Al₃Hf (space group I4/mmm, no. 139), N_Al defect, 2b sublattice of Al, Strukturbericht D0_22 by r2SCAN (remark: not checked against measurements) → formation energy relative to the most stable N site in the extreme Al-rich limit, where a native defect has zero formation energy 1.59 eV, formation energy relative to the most stable N site in the extreme Hf-rich limit, where a native defect has zero formation energy 0.78 eV, defect formation energy relative to the lowest-energy N site, with chemical potentials halfway between their extremes 1.18 eV
vapor-phase conversion of RuOF₄ and BH₃ into RuH(O)F₃ and BH₂F by exchange of ligands by ωB97X-D3(BJ) (remark: a species has a lower, rearranged form) → length of the newly formed Ru–H bond in the first product 1.56 Å, Mayer bond order of the new Ru-H bond in the first product 0.89, Hirshfeld charge of Ru in the first product 0.88 e
atomic Si on the Al-terminated θ-CuAl2(001) surface, 1.4 Si atoms/nm², most stable site by BEEF-vdW on rescaled rev-vdW-DF2 geometries (remark: the same calculation in rev-vdW-DF2 missed its lab check on pure metals) → adsorption energy (Si taken from solid Si, negative if exothermic) 0.04 eV
a-Si₃N₄ with 4.3 NH₂/nm² and 4.3 NH/nm², H2 adsorbed on a full inhibitor layer of acetic acid (bound by AcOH + NH2* → C2H3O2* + NH3; 4.3 per nm²), surface cell area 1.16 nm², p = 10 Pa by transition-state theory on ωB97M-V//r²SCAN+rVV10 (remark: r2SCAN+rVV10 missed its lab check on layers' densities and losses; one patch of a glass that a learned potential made; the slab has a lower form) → log10(equilibrium coverage) of the molecularly adsorbed species at 250 °C, as a fraction of sites and with reactions neglected -7.2
gas-phase reaction HF + SiH(NH2)3 → H2 + SiF(NH2)3, second reactant: a molecular model of a hydride on nitride; surface modeled: silicon nitride by CCSD(T)//ωB97X-D3(BJ) (remark: not checked against measurements) → enthalpy change of the reaction at 298 K -155.7 kJ mol⁻¹
the gas-phase dissociative electron attachment e⁻ + GaH2(NMe2) → GaH(NMe2) + H⁻ by ωB97M-V//ωB97X-D3(BJ) (remark: not checked against measurements) → thermochemical onset at 0 K 2.72 eV
SnO2 (P42/mnm) with W on 6.25% of the Sn sites (1.7×10²¹ cm⁻³), periodic array of neutral dopants, at the undoped r2SCAN lattice, no spin-orbit coupling by TASK on r²SCAN geometries (remark: not checked against measurements; dopant states pin the Fermi level, so the carrier count is an estimate) → scattering potential of the dopant for conduction electrons (product of cell volume and r.m.s. matrix element, wave vector change 0.82 Å⁻¹, 1.90 eV from the band edge) 61 eV Å³
the Si vacancy on Hf/Si-terminated CuAl2-type Hf2Si(101), ideal cut, lowest-energy termination by PBEsol + transition-state theory with r²SCAN vibrations (remark: the same calculation in r2SCAN missed its lab check on pure metals' adatoms; this ideal face wouldn't be stable in equilibrium) → log10 of the defect diffusivity perpendicular to [-1-11] in cm²/s at 300 °C -27.6, common logarithm of the surface mass-transport product δD (cm³/s) across [-1-11] in stoichiometric material at 100 °C -67.8, common logarithm of the surface mass-transport product δD (cm³/s) across [-1-11] in stoichiometric material at 300 °C -47.1, common logarithm of the surface mass-transport product δD (cm³/s) across [-1-11] in stoichiometric material at 400 °C -41.4
amorphous InGaZnO4 of low density (5.24 g/cm³), Zn atom (neighbours O at 1.87, 1.90 and 1.92 Å; nearest metal Ga at 3.15 Å; 2.96 Å from the defect) at an O vacancy (charge +2; the missing O was bonded to 1 In and 2 Zn; nearest metals Zn at 2.2 Å, In at 2.4 Å, Zn at 3.0 Å, Ga at 3.1 Å and Ga at 3.2 Å) by r²SCAN ΔSCF (remark: not checked against measurements; a learned potential made the glass; without the cell's charged background, about 0.2 eV higher per unit of positive charge) → ΔEB(Zn 2p) with respect to the pristine-film Zn average 1.24 eV
Br-transfer step from adsorbed SiBr₄ to the Mo(321) surface, SiBr₄* → SiBr₃* + Br* by harmonic transition-state theory on RPBE//rev-vdW-DF2 (remark: it probably has a faster way to split; no saddle, as the path falls straight to the products; a reactant or product has no intact minimum) → log10 of the reverse rate coefficient in s⁻¹ per surface site at 300 °C, for unit coverages of the reacting species 1.8
amorphous oxide with a metal composition of In:Ga:Zn = 5:1:3, O atom (neighbours Zn at 1.88 Å (which has 4 O), Zn at 1.91 Å (4 O), In at 2.07 Å (5 O); 3.73 Å from the defect) at an O vacancy (charge 0; the missing O was bonded to 3 In; nearest metals In at 2.0 Å, Zn at 2.2 Å, In at 2.4 Å, In at 2.5 Å and In at 2.9 Å) by LAK with a full core hole on r²SCAN geometries (remark: such values missed their lab check; a learned potential made the glass; the structure isn't a minimum in HSE06; it may ionize in a larger cell) → O K-edge absorption onset shift relative to the same atom without the defect -0.33 eV, O K-edge absorption centroid shift relative to the same atom without the defect 0.07 eV
bridged organosilica glass (SiCOH) with 25% CH₂ and 75% O bridges (simulated as Si₃₂C₁₆O₄₈H₃₂), reaction Si-C + HCl → Si-Cl + H-C of one molecule with one Si-C bond, scission of a representative 1.84 Å bond, with 3 O and 1 C around the attacked silicon and 2 H and 2 Si around the leaving carbon, whose other bonds lie 105°, 106° and 132° from it by transition-state theory on r²SCAN+rVV10 (remark: not checked against measurements; the glass is a bond-switching model; no tunnelling or back reaction) → lg A at 900 °C (prefactor A in s⁻¹, incl. ZPVE contribution) 11.3
polar dissociation of an isolated SnH₂(AsH₃) molecule to SnH(AsH₃)⁺ and H⁻ by electron impact by B2GP-PLYP-D3(BJ)//ωB97X-D3(BJ) (remark: not checked against measurements) → thermochemical onset at 0 K 8.45 eV
HfNi₄As₂ (space group P4₂/mnm, no. 136), r2SCAN-optimized geometry by r²SCAN with spin–orbit coupling → average Fermi velocity 2.78 ×10⁵ m/s
gas-phase reaction Si(NEt2)4 → Si(NEt2)3 + NEt2 by a collision-limit estimate on r²SCAN-D4//PBE0-D3(BJ) (remark: not checked against measurements) → common logarithm of an upper bound on the high-pressure-limit rate constant in s⁻¹ at 200 °C -17.9, common logarithm of an upper bound on the high-pressure-limit rate constant in s⁻¹ at 300 °C -11.0, common logarithm of an upper bound on the high-pressure-limit rate constant in s⁻¹ at 400 °C -6.1
SiC (space group P6₃mc, no. 186), 4H phase, compressed in the [10-10] direction, lateral and shear stresses relaxed by HSE06 on r²SCAN geometries (remark: not checked against measurements) → estimated ideal compressive strength σc (stress at the r2SCAN peak strain) 76.4 GPa